First-principles data

LDA on r2SCAN+rVV10 geometries gives a slab model of the orthorhombic Pca21 ZrO2 (010) surface (free-standing, 6 cation layers) (aluminum substituted for zirconium in the second cation layer, 2 Al and 1 oxygen vacancy per 54 Å² (2×1) cell, bare surfaces, polar axis along c) (remark: the same calculation in r2SCAN+rVV10 missed its lab check; the doped film is only metastable with the dopants in the middle; includes a rearrangement of a face with the dopants in the middle) a segregation energy relative to the film center (negative = favorable) of -0.139 eV per Al.